PBE gives ordered GaTe0.25Se0.25S0.5 in Pm an average distance d_avg from Se to the 3 nearest atoms of 2.492 Å and an average distance d_avg from Te to the 3 nearest atoms of 2.655 Å.
rev-vdW-DF2 predicts that Mo3ReS5Se3 in Pm has an average distance d_avg from Se to the 3 nearest atoms of 2.533 Å.
PBE+D3(BJ) gives ordered BiSbSe1.5S0.5Te in Pm an average distance d_avg from Se to the 3 nearest atoms of 2.854 Å and an average distance d_avg from S to the 3 nearest atoms of 2.699 Å.
PBE+D3(BJ) predicts that Nb3Se5S in Cm has an average distance d_avg from Se to the 3 nearest atoms of 2.596 Å and an average distance d_avg from S to the 3 nearest atoms of 2.457 Å.